Compound & Symmetry & System & measured & Theory & Bulk modulus [GPa] \\
\hline
cubic CsMnF3 & Pm-3m & in the CsCdF3 lattice & - & PBE+U & 34 \\
gallium phosphide & P$\bar{6}$m2, No. 187 & - & GaP (F-43m): bulk modulus 88.8 GPa (single crystal, 300 K, from single-crystal elastic constants) & PET-MAD-S 1.6 (machine-learned potential) & 88 \\
CoPt$_3$Ni$_2$ & C2/m, No. 12 & - & - & EAM (force field) & 218 \\
Mg$_3$SSe$_2$ & P3m1, No. 156 & - & - & PET-MAD-S 1.6+D3(BJ) (machine-learned potential) & 52 \\
Hg$_6$S$_5$Se & P3m1, No. 156 & - & - & MACE-MPA-0 (machine-learned potential) & 46 \\
C15 Au$_2$Bi & - & - & - & PET-MAD-S 1.6 (machine-learned potential) & 114 \\
potassium fluoride & Fm$\bar{3}$m, No. 225 & - & bulk modulus 30.5 GPa (rocksalt, 293 K) & PBE+D4 & 31 \\
LiPTeO6 & Imma & - & - & MACE-MPA-0 (machine-learned potential) & 134 \\
ordered Hf$_{0.5}$Ti$_{0.5}$N & P3m1, No. 156 & - & - & MACE-MPA-0 (machine-learned potential) & 264 \\
FeRhPtAl & Pmmm, No. 47 & - & - & PET-OMat-S (machine-learned potential) & 183 \\
NbSiC$_2$ & P3m1, No. 156 & P3m1-ordered, unlike-pair fraction 38% & - & PET-OMAD-S (machine-learned potential) & 194 \\
BeHg2Mg2Te5 & R3m & - & - & PET-OMAD-S (machine-learned potential) & 40 \\
Y3InN4 & Pm-3m & - & - & PET-MAD-S 1.6 (machine-learned potential) & 158 \\
TiSn$_3$S$_8$ & R$\bar{3}$m, No. 166 & - & - & MACE-MPA-0 (machine-learned potential) & 48 \\
Cu$_2$ZnSnO$_4$ & P$\bar{3}$m1, No. 164 & - & - & MACE-MPA-0 (machine-learned potential) & 114 \\
YSc2InN4 & Cccm & - & - & PET-OMAD-S (machine-learned potential) & 181 \\
Ti2IrRuSi4 & Pm & - & - & PET-OMat-S (machine-learned potential) & 171 \\
CaAu$_2$Se$_4$ & I4$_1$/a, No. 88 & - & - & MACE-MPA-0 (machine-learned potential) & 44 \\
RuRhAl$_2$ & P4/mmm, No. 123 & - & - & MACE-MPA-0 (machine-learned potential) & 204 \\
bct tin & I4/mmm, No. 139 & - & bulk modulus 56.65 GPa (body-centered tetragonal, high-pressure phase, extrapolated to zero pressure, diamond anvil XRD) & DFT-PBEsol & 56 \\
LuGaO3 & Cm & - & - & DFT-PBEsol & 41 \\
ordered Mg$_{0.5}$Zn$_{0.5}$Te & R3m, No. 160 & - & - & DFT (LDA) & 46 \\
AlIn3Bi4 & P-43m & - & - & DFT-PBE & 32 \\
YNdO3 & P3m1 & - & - & MACE-MPA-0 (machine-learned potential) & 130 \\